Sr4AuGa3 (Pmm2, no. 25)
functional: DFT (r2SCAN)
ρ × λ (worst axis): 81.3 ×10⁻¹⁶ Ω m²

LaPdBi2 (P4/nmm)
functional: r2SCAN+rVV10
ρ × λ (worst axis): 41.3 ×10⁻¹⁶ Ω m²

Sc3Co2Ag (P4/mmm, no. 123)
functional: DFT (r2SCAN)
ρ × λ (worst axis): 105 ×10⁻¹⁶ Ω m²

ScNiP (P21/m, no. 11)
functional: DFT (r2SCAN)
ρ × λ (worst axis): 112 ×10⁻¹⁶ Ω m²